Calculated properties

r2SCAN run on In2Te5 (C2/m) (remark: doubtful: it relaxed to a cell whose proportions differ from the given one's by over 8%) finished: energy of formation = -0.13 eV/atom; vs expt.: In2Te5 (phase not stated): formation enthalpy -0.2596 eV/atom (298.15 K)
LDA run on magnesium indium selenide (MgIn2Se4) (P-42m) finished: mean electron mass = 0.12 m_e
PBEsol run on HfTaAl (P63/mmc) finished: elastic constant C33 = 350.5 GPa, elastic constant C44 = 62.43 GPa, Poisson's ratio (Hill average) = 0.282, longitudinal speed of sound in a polycrystal = 4.641 km/s, transverse speed of sound in a polycrystal = 2.559 km/s, elastic Debye temperature = 324.8 K
PBEsol+DMFT run on NiAs-type niobium(II) sulfide (P63/mmc), uniaxial [11-20] strain of -2.25% finished: largest lasting moment of a d shell in the paramagnet = 0.137 μB, largest instantaneous moment of a d shell = 1.692 μB, mass enhancement of the quasiparticles = 1.124
r2SCAN run on LaAg2O4 (I41/a), -0.75% equibiaxial strain in (001) finished: strain normal to the (001) plane = 0.586 %
HSE06 run on Mg2CuInS4 (I-42m) finished: calculated smallest direct gap = 2.493 eV, hole mass (harmonic mean over directions) = 0.712 m_e
PBEsol run on W3VCrN5 (R3m), P = 3 GPa (remark: not the ground state) finished: change in volume = -0.831 %
MS-PBEl run on SrIn4Ge3 (P4/mmm) finished: volume = 26.1 Å³/atom